r2SCAN gives Cs<sub>2</sub>PtH<sub>6</sub> [Fm-3m, no. 225] a volume of 20.1 Å³ per atom.

r2SCAN+U gives KBaMnFeVO5(PO4) [C2/m] a volume of 15.4 Å³ per atom.

r2SCAN predicts that SrZr2VN5 [Cmc21] has a volume of 13.7 Å³ per atom.

r2SCAN predicts that YGeO<sub>3</sub> [P4<sub>1</sub>2<sub>1</sub>2, no. 92] (without spin polarization) has a volume of 13.7 Å³ per atom.